Crystal & Space group & Case & Functional & Result \\
\hline
trigonal Cu2Ga2TaSe5 & P-3m1 & - & r2SCAN+rVV10 & net magnetic moment μ 0.00 μ_B/atom \\
rhombohedral La16Ti11ReO48 & R-3 & - & r2SCAN+U & ρ 6.53 g/cm^3; energy relative to competing phases 21 meV per atom \\
orthorhombic ZnRuF7 & Cmmm & - & r2SCAN+rVV10 & average volume per atom 12.3 Å³ per atom \\
monoclinic AgRuTaO5 & P21/c & - & r²SCAN & largest atomic magnetic moment 0.97 μ_B; magnetization 0.00 T; energetic preference for ferromagnetism over the lowest-lying alternative ordering -140 meV per magnetic atom \\
GeMo2O7 & C2 & - & r2SCAN+rVV10 & ρ 5.31 g/cm^3; cohesive energy of the solid 5.51 eV per atom \\
Ba2Bi2OSe4 & P21/m & - & r²SCAN & calculated direct gap Eg^dir 1.34 eV \\
monoclinic SrBiCoSbO6 & Pc & - & r2SCAN+U & ρ 7.34 g/cm^3; energy relative to competing phases 17 meV per atom \\
defect chalcopyrite ZnGa2Se4 & - & gap: G0W0, wavelength: 589, thickness: 500 & r2SCAN+rVV10 & calculated EP at the smallest direct gap 7.82 eV \\